Simulation summary

crystal, case, theory, remark, "energy gained by binding 2 separate interstitial H atoms from 2.1 Å into a-Al₂O₃ (positive if bound), E_F at the bottom of the a-Al₂O₃ conduction band [eV]"
V_O with 2 added H near the a-Al₂O₃/a-SiO₂ interface, "5.2 Å deep in a-Al₂O₃, measured from interface 1", r²SCAN, one site in one model; not checked against measurements, -0.37